DFT results

Q: What does r²SCAN+rVV10//rev-vdW-DF2 give for the reaction Ru(Cp)* + O* → Ru* + cyclo[CH(O)CHCHCHCH]* on Ru(10-15) (remark: the same calculation in rev-vdW-DF2 missed its lab check; the saddle is only one stage's, and another may be higher; the barrier may be far too high, as the path may not begin at the reactant's lowest pose; DFT didn't follow the whole path)?
A: The activation energy E<sub>a</sub> (reference: reactants adsorbed separately) is 2.53 eV.

Q: What does rev-vdW-DF2 give for the reaction Rh(MeCp)* + O* → Rh* + cyclo[C(CH3)(O)CHCHCHCH]* on Rh(211) (remark: this method missed its lab check; the saddle is only one stage's, and another may be higher; a much lower path may exist; DFT didn't follow the whole path)?
A: The activation energy E<sub>a</sub> (reference: reactants adsorbed separately) is 2.15 eV.

Task: estimate the optB88-vdW//rev-vdW-DF2 result for the reaction Mo(C6H6)2* + O* → Mo(cyclo[CCHCHCHCHCH])(C6H6)* + OH* on Mo(110) precovered with 9.1 O per nm² (supercell area of 1.75 nm²) (remark: the same calculation in rev-vdW-DF2 missed its lab check on clean surfaces' barriers; the barrier may be far too high, as the path may not begin at the reactant's lowest pose).
Answer: activation energy E<sub>a</sub> (reference: reactants adsorbed separately) 1.71 eV

Q: What does r²SCAN+rVV10//rev-vdW-DF2 give for the reaction acac* + HCOOH* → Hacac* + HCOO* on Ir(211) (Hacac: acetylacetone (enol), acac: acetylacetonate) (remark: the same calculation in rev-vdW-DF2 missed its lab check; the saddle is mainly another motion than the bond's breaking)?
A: The activation energy E<sub>a</sub> (reference: reactants adsorbed separately) is 0.35 eV.

Q: What does r²SCAN+rVV10//rev-vdW-DF2 give for TaF<sub>5</sub>* + AlH<sub>2</sub>* → TaF<sub>4</sub>* + AlH<sub>2</sub>F* on Al<sub>3</sub>Ta(110) (Al termination) (remark: the same calculation in rev-vdW-DF2 missed its lab check)?
A: The activation energy E<sub>a</sub> (reference: reactants adsorbed separately) is 0.10 eV.

Task: estimate the RPBE//rev-vdW-DF2 result for the formation of MoO(NH<sub>2</sub>)Cl* and HCl* from MoO(NH<sub>2</sub>)Cl<sub>2</sub>* and H* on the (001) facet of β-Mo<sub>2</sub>N terminated by both molybdenum and nitrogen (remark: the program warned about an electronic state; only an estimate, as no saddle converged).
Answer: activation energy E<sub>a</sub> (reference: reactants adsorbed separately) 2.51 eV

Task: estimate the rev-vdW-DF2 result for the elementary step Al(CH<sub>3</sub>)<sub>2</sub>Cl<sub>2</sub>* + Rh(PF<sub>3</sub>)<sub>2</sub>* → Rh(CH<sub>3</sub>)(PF<sub>3</sub>)<sub>2</sub>* + Al(CH<sub>3</sub>)Cl<sub>2</sub>* on Al/Rh-terminated RhAl(110) (remark: this method missed its lab check).
Answer: activation energy E<sub>a</sub> (reference: reactants adsorbed separately) 1.48 eV

Task: estimate the r²SCAN+rVV10//rev-vdW-DF2 result for the reaction CHCHCCHC* + O* → CCHCCHC* + OH* on Ni(111) (remark: the same calculation in rev-vdW-DF2 missed its lab check).
Answer: activation energy E<sub>a</sub> (reference: reactants adsorbed separately) 1.51 eV

Task: estimate the optB88-vdW//rev-vdW-DF2 result for the conversion of adsorbed Al(CH3)3F and adsorbed RuF4 into adsorbed Al(CH3)2F and adsorbed Ru(CH3)F4 on Al-terminated RuAl(100) (remark: the same calculation in rev-vdW-DF2 missed its lab check; the barrier may be too low, as DFT didn't follow the whole path; only an estimate, as no saddle converged).
Answer: activation energy E<sub>a</sub> (reference: reactants adsorbed separately) 0.99 eV

Q: What does rev-vdW-DF2 give for the reaction HfNBr* + H* → HfN* + HBr* on Hf/N-terminated HfN(100) (remark: this method missed its lab check; the program warned about an electronic state; freeing the products takes more than this barrier; only an estimate, as no saddle converged; a reactant or product has no intact minimum)?
A: The activation energy E<sub>a</sub> (reference: reactants adsorbed separately) is 3.04 eV.

Task: estimate the optB88-vdW//rev-vdW-DF2 result for the reaction NH* + O* → OH* + N* on Si-terminated hexagonal MoSi2(10-11) (remark: the same calculation in rev-vdW-DF2 missed its lab check).
Answer: activation energy E<sub>a</sub> (reference: reactants adsorbed separately) 0.94 eV

Q: What does optB88-vdW//rev-vdW-DF2 give for the reaction CCHCHCO* + O* → CCCHCO* + OH* on W(110) (remark: the same calculation in rev-vdW-DF2 missed its lab check; the barrier may be too low, as DFT didn't follow the whole path)?
A: The activation energy E<sub>a</sub> (reference: reactants adsorbed separately) is 2.19 eV.

Task: estimate the optB88-vdW//rev-vdW-DF2 result for the reaction ScCl3* + AlI2* → AlClI2* + ScCl2* on Al/Sc-terminated Al3Sc(111) (remark: the same calculation in rev-vdW-DF2 missed its lab check; the barrier may be too low, as DFT didn't follow the whole path; the top lies below the separated reactants or products).
Answer: activation energy E<sub>a</sub> (reference: reactants adsorbed separately) 0.56 eV

Q: What does rev-vdW-DF2 give for the reaction Ti(N(CH3)2)2Cl2* + Al* → Ti(N(CH3)2)2Cl* + AlCl* on Al-terminated γ-TiAl(110) (remark: this method missed its lab check)?
A: The activation energy E<sub>a</sub> (reference: reactants adsorbed separately) is 0.42 eV.